Calculated properties

Compound, Case, Method, Distance between the newly bonded Ir and O atoms in the first product [Å], Mayer bond order of the new Ir-O bond in the first product, q_Hirshfeld(Ir) in product 1 [e], new H–N bond length in the second product [Å], Mayer bond order of the second product's new hydrogen–nitrogen bond
gas-phase Ir(Me-amd)(CO)2 + HCOOH → Ir(HCOO)(CO)2 + HMe-amd, "HMe-amd: N,N'-dimethylacetamidine, Me-amd: N,N'-dimethylacetamidinate", ωB97X-D3(BJ), 2.12, 0.88, 0.12, 1.00, 0.97